Relaxed structures from a DFT study of these cases:
- an O vacancy with added S near the interface of amorphous HfO2 on amorphous In2O3
- an O vacancy near the interface of amorphous HfO2 on amorphous In2O3

They can include metastable forms and reference structures, such as a clean host or a free molecule. Learned potentials proposed many of the starting structures, and made any amorphous part.

A periodic cell (Hf40In52O157S, charge +6), relaxed in r2SCAN:
250
Lattice="11 0 0 0 11 0 0 0 26.2338" pbc="T T T"
O 10.839 9.413 0
O 7.72 3.704 0.065
Hf 7.705 8.065 0.238
Hf 5.861 5.223 0.298
O 9.526 7.054 0.253
O 5.8 9.302 0.314
In 1.948 5.503 0.393
O 4.088 6.156 0.357
O 0.939 0.727 0.567
In 9.706 0.12 0.7
O 7.627 0.899 0.804
O 10.802 4.529 0.803
O 2.634 3.507 0.879
In 4.027 8.099 1.02
O 2.706 9.672 1.064
In 0.713 2.685 1.342
In 5.704 0.16 1.487
O 6.777 6.794 1.512
O 3.758 1.152 1.596
O 8.616 9.295 1.702
O 1.756 7.169 1.788
In 10.854 8.189 1.801
O 9.834 1.856 2.016
In 7.848 2.705 2.109
O 5.476 4.436 2.136
In 2.048 0.075 2.451
In 4.206 2.888 2.667
O 6.038 1.822 2.867
O 1.367 4.733 2.965
In 10.267 5.069 2.959
O 8.206 4.58 3.127
O 4.411 7.424 3.122
O 0.314 9.901 3.058
O 1.241 1.865 3.282
In 6.385 5.987 3.327
O 5.762 10.096 3.371
O 10.18 7.084 3.481
In 7.654 9.105 3.518
In 2.481 6.477 3.573
In 10.258 1.497 4.139
O 8.241 1.98 4.228
In 4.219 9.059 4.516
O 2.756 10.626 4.521
O 7.539 7.345 4.553
In 6.483 0.889 4.75
O 3.733 2.629 4.675
In 1.645 3.513 4.651
O 10.419 3.615 4.736
O 2.986 5.131 5.148
O 2.35 7.971 5.109
In 0.897 9.574 5.055
O 7.948 10.362 5.091
In 8.012 3.812 5.221
O 6.146 5.123 5.171
In 9.556 7.03 5.563
O 10.635 0.233 5.742
O 0.354 5.982 5.907
In 3.109 1.058 6.146
O 6.439 2.68 6.149
In 4.608 4.051 6.114
O 5.215 8.491 6.196
O 5.073 0.281 6.289
O 1.488 2.375 6.394
O 8.66 5.293 6.492
In 6.404 6.815 6.458
O 10.68 8.665 6.519
In 2.268 6.42 6.666
In 8.982 10.001 6.832
In 10.646 4.384 6.994
O 4.521 5.918 7.25
O 8.135 7.861 7.223
In 0.23 1.206 7.615
O 9.66 2.636 7.599
O 4.02 2.688 7.704
O 1.956 10.747 7.655
In 5.902 1.634 7.844
In 5.623 9.713 7.794
O 7.402 10.83 8.032
O 1.546 4.803 8.068
O 2.152 7.448 8.519
In 0.748 9.112 8.54
O 10.102 10.626 8.611
In 8.604 6.847 8.986
O 5.795 8.024 8.977
O 4.715 0.177 9.119
O 9.867 5.108 9.056
In 4.117 6.811 9.103
In 8.642 3.398 9.249
In 2.759 3.507 9.237
O 6.954 5.214 9.244
O 1.315 1.881 9.416
O 6.972 2.106 9.549
O 10.506 7.743 9.527
In 2.709 0.296 9.703
In 0.776 5.963 9.709
In 8.47 0.122 9.951
O 3.93 4.991 10.089
O 1.628 9.728 10.462
O 9.373 1.992 10.713
S 6.548 4.756 10.676
O 8.121 7.738 10.78
In 5.577 1.181 10.932
O 1.45 4.298 10.931
O 6.688 10.362 10.984
O 3.588 1.77 11.125
O 4.001 7.606 11.122
In 6.12 8.315 11.052
In 0.314 2.606 11.179
O 7.99 4.466 11.228
O 6.124 5.979 11.484
In 9.975 8.231 11.612
O 0.829 6.875 11.673
O 9.249 10.278 11.824
In 2.244 8.443 12.022
In 3.979 5.615 12.071
O 6.782 1.469 12.572
In 8.324 2.86 12.586
O 1.053 1.506 12.834
O 10.279 3.68 12.828
In 3.069 2.431 13.11
In 0.152 5.501 13.108
In 7.358 10.497 13.147
O 4.519 3.911 13.159
O 6.269 8.609 13.164
O 0.402 9.035 13.269
In 10.521 10.923 13.346
O 9.559 7.013 13.37
O 3.465 9.352 13.387
O 3.187 6.613 13.721
O 9.341 1.56 13.999
O 1.614 3.99 14.075
In 7.642 7.203 14.108
O 7.342 3.612 14.343
O 5.798 6.189 14.401
O 8.86 9.383 14.541
O 3.762 1.153 14.594
Hf 0.195 2.585 14.635
Hf 4.575 8.101 14.644
In 2.418 10.505 14.783
Hf 5.51 4.225 14.933
O 0.51 6.298 15.056
Hf 10.672 8.177 15.109
O 6.989 0.325 15.157
O 0.563 0.452 15.168
Hf 2.421 5.554 15.442
O 9.784 3.62 15.63
Hf 8.039 2.17 15.675
O 6.472 8.373 15.732
O 1.492 8.801 15.662
O 3.623 3.937 15.831
O 4.145 9.751 15.868
O 8.559 6.424 16.064
Hf 5.025 0.582 16.204
O 3.558 7.139 16.238
O 6.014 2.514 16.341
O 1.035 2.424 16.525
Hf 8.172 10.021 16.469
O 9.234 0.783 16.583
O 5.83 5.159 16.807
O 10.091 9.253 16.795
Hf 6.784 6.958 17.106
Hf 9.357 4.821 17.182
O 1.857 5.109 17.319
Hf 0.161 0.764 17.425
O 8.184 3.208 17.48
Hf 2.311 8.303 17.471
O 3.658 1.086 17.567
Hf 2.637 3.185 17.619
O 6.313 10.656 17.56
O 8.01 8.398 17.855
O 0.515 7.377 17.964
Hf 6.381 3.835 18.141
O 1.313 10.234 18.056
O 7.716 5.521 18.437
O 4.471 3.354 18.53
O 10.642 4.495 18.654
O 3.483 9.279 18.733
O 8.598 10.412 18.792
O 1.555 1.721 18.899
Hf 10.017 8.628 18.878
O 10.134 1.569 19.045
O 5.935 7.652 18.96
O 2.93 6.889 19.191
Hf 6.734 9.59 19.155
Hf 2.907 0.157 19.303
Hf 1.208 5.852 19.299
O 2.218 3.974 19.576
O 8.965 7.313 19.968
Hf 0.236 2.97 20.093
O 6.111 4.397 20.172
O 5.015 10.114 20.314
Hf 7.159 6.337 20.351
Hf 4.083 8.064 20.366
O 10.48 9.946 20.356
Hf 9.023 0.574 20.471
Hf 4.162 3.503 20.52
O 0.411 7.495 20.491
O 3.871 1.518 20.635
O 7.196 1.738 20.59
O 0.286 4.891 21.108
O 7.373 10.196 21.06
O 8.503 5.053 21.249
O 1.955 10.722 21.158
O 5.456 6.973 21.323
O 9.608 2.465 21.387
Hf 5.713 0.615 21.625
Hf 0.837 9.093 21.719
Hf 7.461 3.438 21.837
Hf 9.918 6.495 21.817
O 1.141 2.454 21.922
O 3.229 4.631 21.895
O 2.777 8.137 21.882
O 7.829 7.46 22.114
O 5.385 2.756 22.207
O 9.339 0.123 22.475
O 10.018 8.478 22.653
Hf 2.446 1.015 22.813
O 4.237 10.936 22.803
Hf 1.344 4.38 22.945
Hf 8.12 9.509 22.913
O 6.397 4.889 22.964
O 0.806 6.456 22.97
Hf 10.2 1.782 23.37
Hf 6.302 6.89 23.353
O 6.783 0.362 23.52
Hf 4.445 4.338 23.544
O 8.194 2.858 23.604
O 6.152 8.91 23.578
O 4.419 6.419 23.728
O 0.791 0.585 23.84
O 3.009 2.759 23.758
O 1.171 9.01 23.809
O 9.445 6.171 23.914
Hf 2.555 7.263 23.87
O 10.858 3.624 24.128
O 2.499 5.142 24.457
Hf 4.979 10.249 24.572
Hf 10.46 7.827 24.684
O 8.576 8.962 24.828
O 3.099 0.383 24.878
O 3.497 8.805 24.977
O 9.289 1.146 25.114
Hf 7.354 1.77 25.116
O 6.859 6.545 25.283
O 5.122 3.708 25.373
In 9.421 4.73 25.41
O 1.223 7.159 25.501
Hf 1.703 10.104 25.526
O 5.47 0.982 25.656
In 3.613 2.172 25.814
